Calculated properties

formula, system, theory, remark, areal number density of film Zr to electrode Pt contacts [per nm²], closest Zr(film)···Pt(electrode) contact [angstrom], average length of interfacial contacts between Zr atoms of the film and Pt atoms of the electrode [angstrom]
tetragonal (P4mm) PbZr0.5Ti0.5O3(001) sandwiched between short-circuited Pt(001) electrodes, "16 cation planes thick, ending in (Zr,Ti)O2 below and PbO above, ordered alloy, fcc Pt strained to fit the film, abrupt single-domain model, polarized away from the top interface, at the interface that the polarization points toward", r2SCAN+rVV10, not checked against measurements, 12.6, 2.93, 2.93